formula, functional, Hirshfeld partial charge on the Mo atom of the first product [e], Si-Cl bond length in the second product (bond formed by the reaction) [Å], second-product Mayer bond order for the newly created Si–Cl bond, Si Hirshfeld charge (product 2) [e]
gas-phase abstraction MoCp2Cl2 + SiCl3 → MoCp2Cl + SiCl4, ωB97X-D3(BJ), 0.41, 2.02, 1.25, 0.34